the reaction Ru(acac)3* → Ru(CH3C(O)CHC(CH2)O)(acac)2* + H* on Ru(0001) precovered with 12.6 Si per nm², 1.59 nm² cell, acac: acetylacetonate / harmonic transition-state theory on rev-vdW-DF2 (remark: this method missed its lab check on clean surfaces' barriers; the layer has a lower arrangement that the search missed; the barrier may be far too high, as the path may not begin at the reactant's lowest pose; the surface itself rearranges; the layer rearranges into a lower form than its reference; the search may have missed a lower arrangement of the layer; only an estimate, as no saddle converged; may be too fast, as any rise to the separated fragments isn't counted) / log10 γ at 300 °C, γ = reaction probability per gas-surface collision -2.6
reaction Mo((CH3)3CN)2(N(CH3)2)2* → Mo((CH3)3CN)(N(CH3)2)2* + (CH3)3CN* on Mo(110) precovered with 1.1 (CH3)3CN per nm², in-plane cell area 1.75 nm² / harmonic transition-state theory on RPBE//rev-vdW-DF2 (remark: only an estimate, as no saddle converged; may be too fast, as any rise to the separated fragments isn't counted) / log10 of the reactive sticking coefficient at 300 °C, neglecting site blocking by the layer -21.0